{"compound": "the gas-phase dissociation HCOOH → O2CH + H", "system": "parent molecule: formic acid", "method": "CCSD(T)//ωB97X-D3(BJ)", "remark": "not checked against measurements", "bond dissociation energy at 0 K [eV]": 4.83}
{"compound": "TiF2(OH)(g) dissociating to TiF2(g) and OH(g)", "method": "B2GP-PLYP-D3(BJ)//ωB97X-D3(BJ)", "remark": "not checked against measurements", "bond dissociation energy at 0 K [eV]": 5.18}
{"compound": "dissociation of Nb(O)H3 into NbH3 and O in the gas phase", "method": "B2GP-PLYP-D3(BJ)//ωB97X-D3(BJ)", "remark": "not checked against measurements; a structure keeps a stray imaginary mode", "bond dissociation energy at 0 K [eV]": 8.20}
{"compound": "dissociation of NFBr into NF and Br in the gas phase", "method": "PBE0-D3(BJ)//ωB97X-D3(BJ)", "remark": "not checked against measurements", "bond dissociation energy at 0 K [eV]": 1.54}
{"compound": "the gas-phase dissociation YCp2 → YCp + Cp", "method": "B2GP-PLYP-D3(BJ)//ωB97X-D3(BJ)", "remark": "not checked against measurements; a ground state's spin is unsure", "bond dissociation energy at 0 K [eV]": 4.26}
{"compound": "the gas-phase dissociation thiophene → C4H3S (SMILES [c]1ccsc1) + H", "method": "PBE0-D3(BJ)//ωB97X-D3(BJ)", "remark": "not checked against measurements", "bond dissociation energy at 0 K [eV]": 4.80}
{"compound": "gas-phase dissociation Te(tBu)2 → Te(tBu) + tBu", "method": "CCSD(T)//ωB97X-D3(BJ)", "remark": "not checked against measurements", "bond dissociation energy at 0 K [eV]": 1.99}
{"compound": "the gas-phase dissociation SnCl3 → SnCl2 + Cl", "method": "ωB97M-V//ωB97X-D3(BJ)", "remark": "not checked against measurements", "bond dissociation energy at 0 K [eV]": 1.85}
{"compound": "the gas-phase dissociation HfCl(NH2)3 → HfCl(NH2)2 + NH2", "method": "B2GP-PLYP-D3(BJ)//ωB97X-D3(BJ)", "remark": "not checked against measurements", "bond dissociation energy at 0 K [eV]": 4.64}
{"compound": "the gas-phase dissociation CClBr2I → CBr2I + Cl", "method": "CCSD(T)//ωB97X-D3(BJ)", "remark": "not checked against measurements", "bond dissociation energy at 0 K [eV]": 2.85}
{"compound": "gas-phase dissociation AlMe3(NHMe2) → AlMe3 + HNMe2", "method": "ωB97M-V//ωB97X-D3(BJ)", "remark": "not checked against measurements", "bond dissociation energy at 0 K [eV]": 1.17}
{"compound": "gas-phase dissociation GaMe2Br → GaMeBr + CH3", "method": "CCSD(T)//ωB97X-D3(BJ)", "remark": "not checked against measurements", "bond dissociation energy at 0 K [eV]": 3.21}
{"compound": "the gas-phase dissociation GaI2 → GaI + I", "method": "PBE0-D3(BJ)//ωB97X-D3(BJ)", "remark": "not checked against measurements", "bond dissociation energy at 0 K [eV]": 1.20}
{"compound": "gas-phase dissociation TaMe5 → TaMe4 + CH3", "method": "ωB97M-V//ωB97X-D3(BJ)", "remark": "not checked against measurements; a structure keeps a stray imaginary mode", "bond dissociation energy at 0 K [eV]": 2.35}
{"compound": "gas-phase dissociation SiF3(acac) → SiF2(acac) + F", "system": "acac: acetylacetonato", "method": "PBE0-D3(BJ)//ωB97X-D3(BJ)", "remark": "not checked against measurements", "bond dissociation energy at 0 K [eV]": 4.87}
{"compound": "gas-phase dissociation B(OMe) → B + OCH3", "method": "r2SCAN-D4//ωB97X-D3(BJ)", "remark": "not checked against measurements", "bond dissociation energy at 0 K [eV]": 6.04}